{"compound": "O migration toward the Ni/Si-terminated (111) face of NiSi from just beneath it", "system": "axes b < a < c, the most weakly bound atom of an adsorbed layer of 5.2 O atoms/nm² (4 per cell), with the others left on the surface, from its most stable site up to 2.15 Å deep to that on the surface", "method": "BEEF-vdW on rescaled rev-vdW-DF2 geometries", "remark": "not checked against measurements; the layer reconstructs the surface, and other reconstructions may be lower; the saddle leads to a state with a displaced host atom", "ZPE-uncorrected overall barrier [eV]": 0.45}
{"compound": "the aqueous cleavage of the Si-O bond of SiH2(OSiH3)-OSiH3 (a cluster model of hydrogen silsesquioxane) by H3PO4", "system": "3 further explicit waters, etchant at 1 mol/L, associative path", "method": "PBE0-D3(BJ)/SMD//B3LYP-D4", "remark": "this method missed its lab check", "Gibbs free energy barrier at 25 °C (largest rise from the reactants or any preceding minimum) [kJ/mol]": 64.1, "per-bond log10 TST rate (rate in s⁻¹) for 1 M etchant at T = 25 °C": 1.6}
{"compound": "Sn substituting for one Ti atom at a depth of 4.0 Å in Al-terminated Al₃Ti(110)", "system": "Sn does not stay on-site when relaxed", "method": "rev-vdW-DF2", "remark": "this method missed its lab check on pure metals", "E_f(Sn_Ti) with μ_Sn from solid α-Sn and μ_Ti from solid Ti [eV]": 2.23}
{"compound": "wurtzite GaN", "system": "N vacancy paired with interstitial H, charge +1, spin 1/2, about Cs symmetry, nucleus: N with 4 Ga at 1.90 to 1.95 Å, 4.76 Å from the atom with the most spin", "method": "r2SCAN on HSE06 geometries", "remark": "this charge is never the stable one; in a test radical the isotropic part was over 25% off the all-electron value", "isotropic hyperfine parameter A_iso of ¹⁴N [MHz]": 9.63, "dipolar hyperfine coupling T of ¹⁴N (A∥ = A_iso + 2T) [MHz]": 1.40}